{"formula": "Sc2Se3", "sg": "P21/m", "xc": "PBEsol", "lowest optical phonon at the zone centre (negative if imaginary) [cm⁻¹]": 63.99}
{"formula": "CoNi₂B", "sg": "Cmcm, orthorhombic", "xc": "PBEsol", "lowest optical phonon at the zone centre (negative if imaginary) [cm⁻¹]": 126.8}
{"formula": "Fe₄Co₃", "sg": "R-3m, rhombohedral", "xc": "PBEsol", "lowest optical phonon at the zone centre (negative if imaginary) [cm⁻¹]": 179.7}
{"formula": "Zr2CoGa", "sg": "P21/m", "xc": "PBEsol", "lowest optical phonon at the zone centre (negative if imaginary) [cm⁻¹]": 89.74}
{"formula": "V2TaNbO8", "sg": "Immm", "xc": "PET-OMat-S (machine-learned potential)", "lowest optical phonon at the zone centre (negative if imaginary) [cm⁻¹]": -91.83}
{"formula": "AuSn₂Sb", "sg": "R-3m, rhombohedral", "xc": "PBEsol", "lowest optical phonon at the zone centre (negative if imaginary) [cm⁻¹]": 72.48}
{"formula": "Mn2Zn5", "sg": "C2/c", "xc": "PBEsol", "remark": "not the ground state", "lowest optical phonon at the zone centre (negative if imaginary) [cm⁻¹]": 95.93}
{"formula": "MgRh₂Ni", "sg": "I-4m2, tetragonal", "xc": "SevenNet-l3i5 (machine-learned potential)", "lowest optical phonon at the zone centre (negative if imaginary) [cm⁻¹]": 104.8}
{"formula": "Rh₈Pt", "sg": "I4/mmm, tetragonal", "xc": "PBEsol", "lowest optical phonon at the zone centre (negative if imaginary) [cm⁻¹]": 133.9}
{"formula": "SrPdNiSb2", "sg": "P4/nmm", "xc": "SevenNet-l3i5 (machine-learned potential)", "lowest optical phonon at the zone centre (negative if imaginary) [cm⁻¹]": -59.03}
{"formula": "SrSnS₂", "sg": "Pmn2₁, orthorhombic", "xc": "PBEsol", "lowest optical phonon at the zone centre (negative if imaginary) [cm⁻¹]": 41.70}
{"formula": "HfFe2Ge", "sg": "Fm-3m", "xc": "r2SCAN", "lowest optical phonon at the zone centre (negative if imaginary) [cm⁻¹]": 197.4}